r2SCAN+U predicts that tungsten bronze-type K2CeTa5O15 has an electron occupation of the 5d subshell per tantalum atom of 2.3, a mean energy of the filled tantalum 5d states measured from the valence band edge of -5.72 eV, an electron occupation of the 2p subshell per oxygen atom of 4.9 and a mean energy of the filled oxygen 2p states measured from the valence band edge of -4.25 eV.
r2SCAN meta-GGA gives monoclinic Zr18Co5Sn4 in Pm an electron occupation of the 4d subshell per zirconium atom of 3.1, an occupied Zr 4d band centre relative to EF of -1.68 eV, an electron occupation of the 3d subshell per cobalt atom of 7.8, an occupied Co 3d band centre relative to EF of -2.17 eV, an electron occupation of the 5s subshell per tin atom of 1.4 and an occupied Sn 5s band centre relative to EF of -7.87 eV.
r2SCAN meta-GGA gives cubic Sc4Ir7Ge6 in Im-3m an electron occupation of the 4p subshell per germanium atom of 3.0 and an occupied Ge 4p band centre relative to EF of -4.02 eV.
r2SCAN+rVV10 predicts that C11H11N3S2 in P-1 has an electron occupation of the 2p subshell per carbon atom of 2.7, a mean energy of the filled carbon 2p states measured from the valence band edge of -5.22 eV, an electron occupation of the 1s subshell per hydrogen atom of 0.6, a mean energy of the filled hydrogen 1s states measured from the valence band edge of -6.23 eV, an electron occupation of the 2p subshell per nitrogen atom of 3.6 and a mean energy of the filled nitrogen 2p states measured from the valence band edge of -5.70 eV.
r2SCAN meta-GGA gives tetragonal LaY6In in P4/mmm an electron occupation of the 5s subshell per indium atom of 1.2, an occupied In 5s band centre relative to EF of -5.54 eV, an electron occupation of the 5p subshell per indium atom of 2.6 and an occupied In 5p band centre relative to EF of -1.62 eV.
r2SCAN meta-GGA predicts that hexagonal Sc4C2AsS in P-6m2 has an electron occupation of the 3d subshell per scandium atom of 1.7, an electron occupation of the 2p subshell per carbon atom of 3.5, an occupied C 2p band centre relative to EF of -1.64 eV, an electron occupation of the 4s subshell per arsenic atom of 1.7, an occupied As 4s band centre relative to EF of -10.56 eV and an electron occupation of the 4p subshell per arsenic atom of 3.8.
r2SCAN meta-GGA gives tetragonal Ca2CoAgN in P4/mmm an electron occupation of the 3d subshell per cobalt atom of 7.7, an occupied Co 3d band centre relative to EF of -2.36 eV, an electron occupation of the 4d subshell per silver atom of 9.9, an occupied Ag 4d band centre relative to EF of -5.27 eV, an electron occupation of the 2p subshell per nitrogen atom of 4.5 and an occupied N 2p band centre relative to EF of -4.46 eV.
r2SCAN+U gives KTl2Cu2F7 in I4/mmm an electron occupation of the 3p subshell per potassium atom of 6.0, a mean energy of the filled potassium 3p states measured from the valence band edge of -11.44 eV, an electron occupation of the 6s subshell per thallium atom of 1.8, a mean energy of the filled thallium 6s states measured from the valence band edge of -2.71 eV, an electron occupation of the 6p subshell per thallium atom of 0.5 and a mean energy of the filled thallium 6p states measured from the valence band edge of -3.55 eV.